{"compound": "H2Se adsorbed on Ru(0001), with a full layer of H in fcc hollows", "system": "coverage 0.99 per nm², intact", "method": "r²SCAN+rVV10", "Bader charge on the adsorbate (net, positive for electron loss) [e]": 0.01, "ΔWF on adsorption [eV]": -0.19}